r²SCAN predicts that InPaV2O8 (I-4) has an electron density-of-states effective mass of 15 m₀, a 300 K effective density of conduction-band states NC of 1.5e+21 per cm³, an E(next same-spin CB) − E(lowest CB) of 0.18 eV, an energy separation to the opposite-spin conduction band minimum of 0.46 eV, a hole mass of 2.1 m₀ and a hole density-of-states effective mass of 1.5 m₀.
r²SCAN gives LiAcPuO6 (P312) an electron density-of-states effective mass of 49 m₀, a 300 K effective density of conduction-band states NC of 8.6e+21 per cm³, a CB1–CB2 separation of 0.93 eV, a hole mass of 2.3 m₀, a hole density-of-states effective mass of 3.3 m₀ and an effective density of states at the valence band edge at 300 K of 1.5e+20 per cm³.